crystal, symmetry, case, method, remark, result
LaZnAl, Imm2, "neutral La vacancy (site 1 of 2), 24-atom cell", GGA-PBEsol, "doubtful: the average over energy may be far from the value at the Fermi level itself, and can even change the other way", DOS near EF (about ±0.4 eV) 0.586 states/eV per atom
CrTiZrN3, I4mm, "neutral N vacancy (next to 4 Cr, 1 Ti and 1 Zr), calculated in a cell of 30 atoms", r²SCAN, doubtful, DOS near EF (about ±0.4 eV) 0.355 states/eV per atom; spin polarisation of the electronic states near the Fermi level -17.96 %; net spin magnetization integrated over the cell 11.92 Bohr magnetons; largest local magnetic moment (spin contribution) 2.623 Bohr magnetons
Mg2Pd, I41/amd, "neutral Pd vacancy, 48-atom cell", MS-PBEl, -, DOS near EF (about ±0.4 eV) 0.393 states/eV per atom
VIrRh2, P4/mmm, "neutral C interstitial, calculated in a cell of 32 atoms", optB86b-vdW, -, DOS near EF (about ±0.4 eV) 0.738 states/eV per atom
ZrPtZn, P-62m, -, GGA-PBEsol, -, DOS near EF (about ±0.4 eV) 0.618 states/eV per atom; Hill shear modulus 51.64 GPa; E_Hill 140.1 GPa; C11 248.7 GPa; C12 129.3 GPa; C13 143.5 GPa
PdAgCu4Sn2, Pm, "neutral Sn-on-Cu antisite (site 1 of 4), calculated in a cell of 32 atoms", r²SCAN, -, DOS near EF (about ±0.4 eV) 0.265 states/eV per atom
Hf3TiAl8, R3m, "Sc substituting for Ti, 1 in 4", HISS, -, DOS near EF (about ±0.4 eV) 0.251 states/eV per atom
Ta3Mo, Immm, "neutral Ta vacancy (site 2 of 2), calculated in a cell of 36 atoms", r²SCAN, -, DOS near EF (about ±0.4 eV) 0.920 states/eV per atom